Computed values

* Ti₃Ta₃Al₂C₄ [P3̄m1]: DFT (r2SCAN) atomic volume 12.9 Å3/atom
* InGa₂N₃ [P6₃mc], -1.5% biaxial strain in the (0001) plane: DFT-PBE atomic volume 12.9 Å3/atom
* PbCu₂ [I4/mmm]: DFT (r2SCAN) atomic volume 17.4 Å3/atom
* Ti5AlSiC3 [R3m]: DFT (r2SCAN) atomic volume 12.8 Å3/atom